DFT results

crystal	symmetry	system	method	result
ordered Co3Ge0.4Si0.6	P4/mmm, No. 123	(115) face	DFT (r2SCAN)	adsorption energy E_ads of O at the r2SCAN level -0.46 eV
MgWO4·H2O	P-1, No. 2	-	DFT (r2SCAN)	net magnetic moment μ 0.00 μB per atom